Computed values

At the HISS level, the (11-20) surface of YSiO (R-3m) (5.6 Å film) shows an ionization potential of 3.57 eV.